According to LAK on r2SCAN geometries, a Ga atom (bonded to 5 O; 3.78 Å from the defect) at an O vacancy holding one H (charge -1; as H on metal; the missing O was bonded to 2 In and 1 Ga; nearest metals In at 1.9 Å, In at 2.1 Å, Ga at 2.9 Å, In at 3.1 Å and Ga at 3.2 Å) in a-In–Ga–Zn–O with cation ratio In:Ga:Zn = 4:2:3 (remark: such values missed their lab check; a learned potential made the glass; it may ionize in a larger cell; metals trap two of the electrons, and in HSE06 such forms are almost never as stable as charge +1; includes a lasting rearrangement of the glass; the sign means little, as η is near 1) has a gallium-71 quadrupolar coupling C_Q of -20.5 MHz.

At the HSE06 on r2SCAN geometries level, a Ga atom (bonded to 4 O; 3.92 Å from the defect) at an O vacancy holding one H (charge -1; as H on metal; the missing O was bonded to 1 In and 2 Ga; nearest metals Ga at 1.4 Å, In at 1.9 Å, Ga at 2.1 Å, In at 3.4 Å and Ga at 3.5 Å) in amorphous In-Ga-Zn oxide (In:Ga:Zn = 1:4:1) (remark: such values missed their lab check; a learned potential made the glass; metals trap two of the electrons, and in HSE06 such forms are almost never as stable as charge +1) shows a gallium-71 quadrupolar coupling C_Q of 14.4 MHz.

At the r2SCAN level, a Ga atom (bonded to 4 O at 1.81 to 1.87 Å) in a-In–Ga–Zn–O with cation ratio In:Ga:Zn = 2:1:1 (non-defective cell, melt-quench realization 3) (remark: such values missed their lab check; a learned potential made the glass) shows a gallium-71 quadrupolar coupling C_Q of 12.3 MHz and a quadrupolar asymmetry parameter ηQ of 0.77.

According to HSE06 on r2SCAN geometries, a Ga atom (bonded to 4 O and 1 H; to 6 O without the defect; 1.90 Å from the defect) at an O vacancy holding one H (charge -1; as H on metal; the missing O was bonded to 4 Ga; nearest metals Ga at 1.2 Å, Ga at 1.5 Å, Ga at 3.2 Å, Ga at 3.4 Å and Ga at 3.4 Å) in non-crystalline Ga2O3 (remark: such values missed their lab check; a learned potential made the glass; metals trap two of the electrons, and in HSE06 such forms are almost never as stable as charge +1; the sign means little, as η is near 1) has a gallium-71 quadrupolar coupling C_Q of -19.6 MHz.